r2SCAN+U and HSE06 run on CoLa3O6 (Cmc2_1, no. 36) (remark: signs depend on the cell's orientation) finished: e15 coefficient = 0.10 C/m², e24 coefficient = -0.12 C/m², e31 coefficient = -0.33 C/m², e32 coefficient = -0.49 C/m², e33 coefficient = -0.33 C/m²
r²SCAN run on Al2ZnSeS3 (P1, no. 1) (remark: signs depend on the cell's orientation) finished: e11 coefficient = 0.01 C/m², e12 coefficient = 0.02 C/m², e13 coefficient = 0.03 C/m², e14 coefficient = -0.13 C/m², e15 coefficient = -0.01 C/m², e16 coefficient = 0.00 C/m²
r2SCAN+U and HSE06 run on V3WP6O24 (P1, no. 1) (remark: signs depend on the cell's orientation) finished: e21 coefficient = -0.11 C/m², e22 coefficient = 0.10 C/m², e23 coefficient = 0.12 C/m², e24 coefficient = -0.28 C/m², e25 coefficient = 0.27 C/m², e26 coefficient = 0.02 C/m²
r²SCAN run on Zn3(BO3)(PO4) (Cm) (remark: signs depend on the cell's orientation) finished: e31 coefficient = -0.63 C/m², e32 coefficient = -0.20 C/m², e33 coefficient = 0.15 C/m², e35 coefficient = 0.21 C/m²
r2SCAN+U and HSE06 run on SnMnLaSrO6 (P1, no. 1) (remark: signs depend on the cell's orientation) finished: e31 coefficient = 0.09 C/m², e32 coefficient = -0.05 C/m², e33 coefficient = -0.01 C/m², e34 coefficient = -0.01 C/m², e35 coefficient = 0.11 C/m², e36 coefficient = 0.01 C/m²
r2SCAN+rVV10 and r2SCAN run on Sr2YAlTe5 (Cmc21) (remark: signs depend on the cell's orientation) finished: e15 coefficient = 0.09 C/m², e24 coefficient = 0.01 C/m², e31 coefficient = 0.10 C/m², e32 coefficient = 0.24 C/m², e33 coefficient = -0.05 C/m²
r2SCAN+rVV10 and r2SCAN run on SnInCuSe4 (I-4, no. 82) (remark: signs depend on the cell's orientation) finished: e14 coefficient = -0.15 C/m², e15 coefficient = 0.14 C/m², e31 coefficient = 0.09 C/m², e36 coefficient = -0.25 C/m²
r2SCAN+rVV10 and r2SCAN run on Al4CdSb4S (R3m, no. 160) (remark: signs depend on the cell's orientation) finished: e15 coefficient = 0.00 C/m², e22 coefficient = -0.04 C/m², e31 coefficient = -0.11 C/m², e33 coefficient = -0.13 C/m²
r²SCAN run on InSc3S6 (R3, no. 146) (remark: signs depend on the cell's orientation) finished: e11 coefficient = 0.06 C/m², e14 coefficient = -0.06 C/m², e15 coefficient = 0.12 C/m², e22 coefficient = 0.07 C/m², e31 coefficient = 0.19 C/m², e33 coefficient = -0.09 C/m²
r²SCAN run on WO2(SeO3) (Cc) (remark: signs depend on the cell's orientation) finished: e31 coefficient = 0.30 C/m², e32 coefficient = -0.62 C/m², e33 coefficient = -4.16 C/m², e35 coefficient = 2.52 C/m²
r2SCAN+rVV10 and r2SCAN run on Ba2TeSe5 (Cm, no. 8) (remark: signs depend on the cell's orientation) finished: e31 coefficient = 0.11 C/m², e32 coefficient = 0.04 C/m², e33 coefficient = -0.03 C/m², e35 coefficient = -0.03 C/m²
r2SCAN+U and HSE06 run on langasite TaFe3Ba3Si2O14 (remark: signs depend on the cell's orientation) finished: e11 coefficient = -0.44 C/m², e14 coefficient = 0.01 C/m²
r2SCAN+rVV10 and r2SCAN run on Te2SO7 (Pmn2_1, no. 31) (remark: signs depend on the cell's orientation) finished: e15 coefficient = 0.70 C/m², e24 coefficient = -0.45 C/m², e31 coefficient = -0.44 C/m², e32 coefficient = -0.78 C/m², e33 coefficient = -1.36 C/m²
r2SCAN+rVV10 and r2SCAN run on Sr2Ca2SbAsO (I4mm) (remark: signs depend on the cell's orientation) finished: e15 coefficient = 0.00 C/m², e31 coefficient = -0.11 C/m², e33 coefficient = 0.65 C/m²
r2SCAN+rVV10 and r2SCAN run on La2CaTe4 (I-42d, no. 122) (remark: signs depend on the cell's orientation) finished: e14 coefficient = -0.25 C/m², e36 coefficient = -0.31 C/m²
r²SCAN run on Pd2ZrMgSb2 (I-42d, no. 122) (remark: signs depend on the cell's orientation) finished: e14 coefficient = 0.23 C/m², e36 coefficient = 0.27 C/m²
r²SCAN run on YCa2SbO6 (R3, no. 146) (remark: signs depend on the cell's orientation) finished: e11 coefficient = -0.07 C/m², e14 coefficient = 0.04 C/m², e15 coefficient = 0.38 C/m², e22 coefficient = 0.02 C/m², e31 coefficient = -0.10 C/m², e33 coefficient = 1.54 C/m²
r2SCAN+rVV10 and r2SCAN run on W3MoSe6S2 (P3m1) (remark: signs depend on the cell's orientation) finished: e15 coefficient = 0.00 C/m², e22 coefficient = 0.04 C/m², e31 coefficient = 0.00 C/m², e33 coefficient = 0.00 C/m²
r²SCAN run on SiPN3 (P2_1, no. 4) (remark: signs depend on the cell's orientation) finished: e14 coefficient = -0.07 C/m², e16 coefficient = 0.09 C/m², e21 coefficient = -0.03 C/m², e22 coefficient = -0.07 C/m², e23 coefficient = -0.43 C/m², e25 coefficient = 0.01 C/m²
r2SCAN+rVV10 and r2SCAN run on SrBaSeS (R3m, no. 160) (remark: signs depend on the cell's orientation) finished: e15 coefficient = 0.03 C/m², e22 coefficient = -0.03 C/m², e31 coefficient = 0.03 C/m², e33 coefficient = -0.01 C/m²
r²SCAN run on Cu2CdGeSe3S (Cm) (remark: signs depend on the cell's orientation) finished: e31 coefficient = -0.01 C/m², e32 coefficient = 0.13 C/m², e33 coefficient = 0.06 C/m², e35 coefficient = 0.00 C/m²
r²SCAN run on ZnCu2GeTe2S2 (C2, no. 5) (remark: signs depend on the cell's orientation) finished: e14 coefficient = -0.07 C/m², e16 coefficient = 0.06 C/m², e21 coefficient = 0.08 C/m², e22 coefficient = 0.02 C/m², e23 coefficient = -0.01 C/m², e25 coefficient = -0.10 C/m²
r²SCAN run on BaGe4O9 (P321, no. 150) (remark: signs depend on the cell's orientation) finished: e11 coefficient = -0.11 C/m², e14 coefficient = 0.03 C/m²
r²SCAN run on Th3P4-type Hf3N4 (remark: signs depend on the cell's orientation) finished: e14 coefficient = -1.08 C/m²
r²SCAN run on Pd2CaSr7O12 (R32, no. 155) (remark: signs depend on the cell's orientation) finished: e11 coefficient = 0.02 C/m², e14 coefficient = 0.01 C/m²
r²SCAN run on RbZn2BO3Cl2 (R32, no. 155) (remark: signs depend on the cell's orientation) finished: e11 coefficient = -0.12 C/m², e14 coefficient = 0.02 C/m²
r2SCAN+rVV10 and r2SCAN run on BeZnTe2 (Pmn2_1, no. 31) (remark: signs depend on the cell's orientation) finished: e15 coefficient = 0.14 C/m², e24 coefficient = -0.09 C/m², e31 coefficient = 0.09 C/m², e32 coefficient = -0.13 C/m², e33 coefficient = 0.00 C/m²
r²SCAN run on ZnS (P63mc) (remark: signs depend on the cell's orientation) finished: e15 coefficient = -0.08 C/m², e31 coefficient = -0.08 C/m², e33 coefficient = 0.16 C/m²
r²SCAN run on CaZn(AsO4)(OH) (P212121) (remark: signs depend on the cell's orientation) finished: e14 coefficient = -0.13 C/m², e25 coefficient = -0.02 C/m², e36 coefficient = -0.10 C/m²
r²SCAN run on gamma-Cu3SbS3 (remark: signs depend on the cell's orientation) finished: e14 coefficient = 0.21 C/m², e25 coefficient = 0.16 C/m², e36 coefficient = 0.16 C/m²
r²SCAN run on SrCa2Te3O9 (P2_1, no. 4) (remark: signs depend on the cell's orientation) finished: e34 coefficient = -0.16 C/m², e36 coefficient = 0.07 C/m²
r²SCAN run on Al2MgCa4Si3O14 (P1, no. 1) (remark: signs depend on the cell's orientation) finished: e31 coefficient = 0.14 C/m², e32 coefficient = 0.16 C/m², e33 coefficient = 0.24 C/m², e34 coefficient = -0.04 C/m², e35 coefficient = -0.15 C/m², e36 coefficient = 0.18 C/m²